TiAl5 [Cm] was studied in DFT-r2SCAN, where its density of states N(E) averaged over approximately EF ± 0.2 eV equals 0.474 states/eV per atom, its Drude ħω_p (rms average over x, y and z) equals 5.517 eV and its direction-averaged resistivity scaling figure of merit (ρ0λ) equals 11.49 10⁻¹⁶ Ω m². Al2 Cu1 Ru1 [Cmmm] was studied in vdW-DF2, where its density of states N(E) averaged over approximately EF ± 0.2 eV equals 0.359 states/eV per atom.